DFT results

Q: What does r2SCAN on HSE06 geometries give for a complex of a lanthanum atom occupying a zirconium lattice site and a tungsten atom occupying a hafnium lattice site in HfO4Zr (space group #7) (polar orthorhombic phase, Hf and Zr in alternate (001) planes, charge -3, spin 1, about C1 symmetry, nucleus: Zr with 7 O at 2.06 to 2.22 Å, 3.46 Å from the atom with the most spin) (remark: hardly checked against measurements for such a metal; the isotropic part lacks core polarization; in a test radical the isotropic part was over 25% off the all-electron value)?
A: The ⁹¹Zr dipolar hyperfine term T (A∥ = a_iso + 2T) is -0.42 MHz.